compound, space group, theory, remark, result, measured
B1 PbSe, -, rev-vdW-DF2, -, bulk modulus 51 GPa, bulk modulus = 50 GPa
langasite-type Ca3Ga3TaSi2O14, -, PBE, -, calculated band gap 3.94 eV, -
B2 MgAg, Pm-3m, revTPSS, -, isotropic shear modulus 32.0 GPa; isotropic Young's modulus 83.7 GPa; isotropic Poisson's ratio 0.309; elastic constant C11 90.7 GPa; elastic constant C12 64.2 GPa; elastic constant C13 64.2 GPa, "C11 = 85.35 GPa (beta', single crystal, 200 K), C12 = 56 GPa (B2, single crystal, 298 K)"
rhombohedral B4C, R-3m, PBE, "of the electrons alone, at long wavelengths", refractive index 2.88; birefringence 0.297, refractive index = 3.19 (at 18500 nm)